Simulation summary

Formula, Space group, Case, Theory, Result
WMoO4, No. 187, -, PBE+D3(BJ), density ρ 8.272 g/cc; mean nearest-neighbour (NN) spacing 2.043 Å; a-axis lattice constant 2.823 Å; c lattice constant 9.999 Å; average O-site bond length (3 nearest neighbors) 2.043 Å
PtTe, No. 166, +1.5% (0001) biaxial strain, rev-vdW-DF2, mean density of states in a window of roughly ±0.2 eV centred on E_F 0.497 states/eV per atom; average Fermi velocity 7.622 10⁵ m/s; strain energy 4.811 meV atom⁻¹; direction-averaged in-plane stress σ_ip (positive for tension) 2.208 GPa